r²SCAN run on Rh2TbB2C (I4/mmm, tetragonal) finished: principal component of the electric field gradient at the rhodium site = 12.9 ×10²¹ V/m², η_Q(Rh) = 0.00, principal component of the electric field gradient at the boron site = -1.48 ×10²¹ V/m², η_Q(B) = 0.00, modulus of the boron nuclear quadrupole coupling e²Qq/h = 1.45 MHz, highest pure quadrupole resonance frequency of boron = 0.726 MHz
r²SCAN+U run on MnRhTaO6 (P42nm) finished: principal component of the electric field gradient at the tantalum site = -7.13 ×10²¹ V/m², η_Q(Ta) = 0.21, modulus of the tantalum nuclear quadrupole coupling e²Qq/h = 547 MHz, highest pure quadrupole resonance frequency of tantalum = 117 MHz
r²SCAN run on La2O (P4/mmm) finished: principal component of the electric field gradient at the oxygen site = -1.14 ×10²¹ V/m², η_Q(O) = 0.00, modulus of the oxygen nuclear quadrupole coupling e²Qq/h = 0.704 MHz, highest pure quadrupole resonance frequency of oxygen = 0.211 MHz
r²SCAN run on YAl3N4 (Cm) finished: principal component of the electric field gradient at the yttrium site = -7.73 ×10²¹ V/m², η_Q(Y) = 0.21
r²SCAN run on In2Ba3Ge2 (Immm, orthorhombic) finished: principal component of the electric field gradient at the indium site = -2.49 ×10²¹ V/m², η_Q(In) = 0.48, modulus of the indium nuclear quadrupole coupling e²Qq/h = 46.4 MHz, highest pure quadrupole resonance frequency of indium = 7.59 MHz, principal component of the electric field gradient at the germanium site = -5.62 ×10²¹ V/m², η_Q(Ge) = 0.60
r²SCAN+rVV10 run on InLiFr2As2 (Ibam, orthorhombic) finished: principal component of the electric field gradient at the indium site = -1.76 ×10²¹ V/m², η_Q(In) = 0.38, modulus of the indium nuclear quadrupole coupling e²Qq/h = 32.9 MHz, highest pure quadrupole resonance frequency of indium = 5.42 MHz, principal component of the electric field gradient at the arsenic site = -12.8 ×10²¹ V/m², η_Q(As) = 0.13
r²SCAN+rVV10 run on K2CeHo2S6 (C2/m) finished: principal component of the electric field gradient at the potassium site = -1.64 ×10²¹ V/m², η_Q(K) = 0.02, modulus of the potassium nuclear quadrupole coupling e²Qq/h = 2.38 MHz, highest pure quadrupole resonance frequency of potassium = 1.19 MHz, principal component of the electric field gradient at the cerium site = 7.17 ×10²¹ V/m², η_Q(Ce) = 0.10
r²SCAN run on NiZr5 (P4/mmm, tetragonal) finished: principal component of the electric field gradient at the nickel site = -1.38 ×10²¹ V/m², η_Q(Ni) = 0.00, modulus of the nickel nuclear quadrupole coupling e²Qq/h = 5.40 MHz, highest pure quadrupole resonance frequency of nickel = 2.70 MHz
r²SCAN+rVV10 run on SnRb3Br7 (Cm, monoclinic) finished: principal component of the electric field gradient at the tin site = 5.02 ×10²¹ V/m², η_Q(Sn) = 0.00
r²SCAN run on Cu2NiMg8 (C2/m, monoclinic) finished: principal component of the electric field gradient at the copper site = 1.31 ×10²¹ V/m², η_Q(Cu) = 1, modulus of the copper nuclear quadrupole coupling e²Qq/h = 6.95 MHz, highest pure quadrupole resonance frequency of copper = 4.01 MHz
r²SCAN+rVV10 run on La2Sb2TeS (P4mm, tetragonal) finished: principal component of the electric field gradient at the sulfur site = -2.19 ×10²¹ V/m², η_Q(S) = 0.00, modulus of the sulfur nuclear quadrupole coupling e²Qq/h = 3.68 MHz, highest pure quadrupole resonance frequency of sulfur = 1.84 MHz
r²SCAN+U run on Sr3NiInO6 (C2/c) finished: principal component of the electric field gradient at the nickel site = -6.38 ×10²¹ V/m², η_Q(Ni) = 0.25, modulus of the nickel nuclear quadrupole coupling e²Qq/h = 25.0 MHz, highest pure quadrupole resonance frequency of nickel = 12.6 MHz, principal component of the electric field gradient at the indium site = -11.9 ×10²¹ V/m², η_Q(In) = 0.23
r²SCAN run on Sn4Ir3NiCa2 (P-4m2, tetragonal) finished: principal component of the electric field gradient at the calcium site = 1.29 ×10²¹ V/m², η_Q(Ca) = 0.31, modulus of the calcium nuclear quadrupole coupling e²Qq/h = 1.27 MHz, highest pure quadrupole resonance frequency of calcium = 0.270 MHz, principal component of the electric field gradient at the nickel site = -2.69 ×10²¹ V/m², η_Q(Ni) = 0.00
r²SCAN+rVV10 run on C12H12N2O2S2Zn (Fdd2, orthorhombic) finished: principal component of the electric field gradient at the sulfur site = 19.0 ×10²¹ V/m², η_Q(S) = 0.06, modulus of the sulfur nuclear quadrupole coupling e²Qq/h = 31.8 MHz, highest pure quadrupole resonance frequency of sulfur = 15.9 MHz
r²SCAN run on V2Ca2BaO8 (R-3m, rhombohedral) finished: principal component of the electric field gradient at the barium site = -25.3 ×10²¹ V/m², η_Q(Ba) = 0.00, modulus of the barium nuclear quadrupole coupling e²Qq/h = 144 MHz, highest pure quadrupole resonance frequency of barium = 72.1 MHz, principal component of the electric field gradient at the calcium site = -4.03 ×10²¹ V/m², η_Q(Ca) = 0.00
r²SCAN run on ZnNi2Ba (R-3m, rhombohedral) finished: principal component of the electric field gradient at the barium site = -14.5 ×10²¹ V/m², η_Q(Ba) = 0.00, modulus of the barium nuclear quadrupole coupling e²Qq/h = 82.8 MHz, highest pure quadrupole resonance frequency of barium = 41.4 MHz, principal component of the electric field gradient at the nickel site = 4.20 ×10²¹ V/m², η_Q(Ni) = 0.00
r²SCAN run on In2Ag9Ca3 (Immm, orthorhombic) finished: principal component of the electric field gradient at the indium site = 6.64 ×10²¹ V/m², η_Q(In) = 0.85, modulus of the indium nuclear quadrupole coupling e²Qq/h = 124 MHz, highest pure quadrupole resonance frequency of indium = 19.4 MHz
r²SCAN run on Ta2V4Ge3C3 (C2/c) finished: principal component of the electric field gradient at the tantalum site = -2.15 ×10²¹ V/m², η_Q(Ta) = 0.09, modulus of the tantalum nuclear quadrupole coupling e²Qq/h = 165 MHz, highest pure quadrupole resonance frequency of tantalum = 35.3 MHz
r²SCAN+rVV10 run on RhFr3Cl6 (C2/m, monoclinic) finished: principal component of the electric field gradient at the rhodium site = 0.41 ×10²¹ V/m², η_Q(Rh) = 0.17
r²SCAN run on Cu9Mn3La2P7 (P-6, hexagonal) finished: principal component of the electric field gradient at the manganese site = -1.61 ×10²¹ V/m², η_Q(Mn) = 0.39, modulus of the manganese nuclear quadrupole coupling e²Qq/h = 12.9 MHz, highest pure quadrupole resonance frequency of manganese = 3.75 MHz
r²SCAN run on HfEuF7 (P2_1, monoclinic) finished: principal component of the electric field gradient at the hafnium site = 4.51 ×10²¹ V/m², η_Q(Hf) = 0.73, modulus of the hafnium nuclear quadrupole coupling e²Qq/h = 367 MHz, highest pure quadrupole resonance frequency of hafnium = 74.2 MHz
r²SCAN run on Fe2UB6 (Immm, orthorhombic) finished: principal component of the electric field gradient at the iron site = -5.53 ×10²¹ V/m², η_Q(Fe) = 0.56
r²SCAN run on PdCa2 (I4/mcm, tetragonal) finished: principal component of the electric field gradient at the calcium site = -3.22 ×10²¹ V/m², η_Q(Ca) = 0.54, modulus of the calcium nuclear quadrupole coupling e²Qq/h = 3.17 MHz, highest pure quadrupole resonance frequency of calcium = 0.659 MHz, principal component of the electric field gradient at the palladium site = -9.00 ×10²¹ V/m², η_Q(Pd) = 0.00
r²SCAN+rVV10 run on EuBa3Br4F4 (P4mm, tetragonal) finished: principal component of the electric field gradient at the europium site = 6.18 ×10²¹ V/m², η_Q(Eu) = 0.00, modulus of the europium nuclear quadrupole coupling e²Qq/h = 135 MHz, highest pure quadrupole resonance frequency of europium = 40.5 MHz
r²SCAN+U run on MnSb3P4O16 (Pm, monoclinic) finished: principal component of the electric field gradient at the manganese site = -3.79 ×10²¹ V/m², η_Q(Mn) = 0.76, modulus of the manganese nuclear quadrupole coupling e²Qq/h = 30.3 MHz, highest pure quadrupole resonance frequency of manganese = 8.33 MHz
r²SCAN run on Mg2PH (R-3m, rhombohedral) finished: principal component of the electric field gradient at the hydrogen site = 1.14 ×10²¹ V/m², η_Q(H) = 0.00, modulus of the hydrogen nuclear quadrupole coupling e²Qq/h = 0.079 MHz, highest pure quadrupole resonance frequency of hydrogen = 0.059 MHz
r²SCAN run on InZnPdMg (Pmmm, orthorhombic) finished: principal component of the electric field gradient at the indium site = -5.98 ×10²¹ V/m², η_Q(In) = 0.86, modulus of the indium nuclear quadrupole coupling e²Qq/h = 112 MHz, highest pure quadrupole resonance frequency of indium = 17.4 MHz
r²SCAN run on Cu7LaO12 (Im-3, cubic) finished: principal component of the electric field gradient at the lanthanum site = 0.00 ×10²¹ V/m², principal component of the electric field gradient at the oxygen site = -14.2 ×10²¹ V/m², η_Q(O) = 0.15, modulus of the oxygen nuclear quadrupole coupling e²Qq/h = 8.80 MHz, highest pure quadrupole resonance frequency of oxygen = 2.63 MHz
r²SCAN run on Zr2NbSn (P4/mmm) finished: principal component of the electric field gradient at the zirconium site = -5.80 ×10²¹ V/m², η_Q(Zr) = 0.33, modulus of the zirconium nuclear quadrupole coupling e²Qq/h = 24.7 MHz, highest pure quadrupole resonance frequency of zirconium = 7.26 MHz, principal component of the electric field gradient at the niobium site = -3.00 ×10²¹ V/m², η_Q(Nb) = 0.00
r²SCAN run on CoNiB (Fdd2) finished: principal component of the electric field gradient at the cobalt site = 2.83 ×10²¹ V/m², η_Q(Co) = 0.75, modulus of the cobalt nuclear quadrupole coupling e²Qq/h = 28.8 MHz, highest pure quadrupole resonance frequency of cobalt = 5.79 MHz, principal component of the electric field gradient at the nickel site = -1.06 ×10²¹ V/m², η_Q(Ni) = 0.93
r²SCAN run on Zn2PtCa (Cmcm, orthorhombic) finished: principal component of the electric field gradient at the calcium site = 2.85 ×10²¹ V/m², η_Q(Ca) = 0.79, modulus of the calcium nuclear quadrupole coupling e²Qq/h = 2.81 MHz, highest pure quadrupole resonance frequency of calcium = 0.563 MHz, principal component of the electric field gradient at the zinc site = 2.73 ×10²¹ V/m², η_Q(Zn) = 0.61
r²SCAN+U run on Mn2LaO5 (Pbam, orthorhombic) finished: principal component of the electric field gradient at the lanthanum site = 12.9 ×10²¹ V/m², η_Q(La) = 0.53, modulus of the lanthanum nuclear quadrupole coupling e²Qq/h = 64.1 MHz, highest pure quadrupole resonance frequency of lanthanum = 13.3 MHz